Calculated properties

Calculations on a (0001) slab in vacuum with 6 cation layers cleaved from bulk wurtzite GaN (space group P6_3mc) (2×2 cell, with 1 × (OH⁻ added on the positive face and H⁺ added on the negative face) per 35 Å² cell) with r2SCAN+rVV10 (remark: not checked against measurements; unsure, as the film's gap is nearly or fully closed in r2SCAN+rVV10; only metastable; rough) yield a ΔE(S→T) of -0.5 eV. With r2SCAN+rVV10, we obtain for a (0001) slab in vacuum with 10 cation layers cleaved from bulk wurtzite ZnO (space group P6_3mc) (2×2 cell, with 2 × (F⁻ added on the positive face and H⁺ added on the negative face) per 36 Å² cell) (remark: not checked against measurements; rough) a ΔE(S→T) of 2.5 eV.